First-principles data

[r²SCAN] monoclinic HfO2 [P21/c], Re on Hf's site, net spin 3 μB at charge -2 and 2 μB at charge -3, in a metastable form at charge -3 (remark: one charge is never the lowest (negative U); the spin is unsure; one charge would lose its carrier to a band; such energies were too low in their lab check): E_abs for electron photoemission to the conduction band from q = -3 (vertical) = 0.85 eV